## NiScAlS4 (space group Cc)
r2SCAN+rVV10 results
volumetric mass density: 3.47 g/cc
cohesive energy of the solid: 4.90 eV per atom

## Cr$_{5}$B$_{3}$ (space group I4/mcm)
r2SCAN results
bulk modulus B$_{0}$: 311 GPa

## LiMg$_{2}$FeTe$_{4}$ (space group I$\bar{4}$2m)
r2SCAN results
magnetization M: 0.00 μB/atom

## LiInF$_{4}$ (space group P2/c)
r2SCAN results
magnetization M: 0.00 μB/atom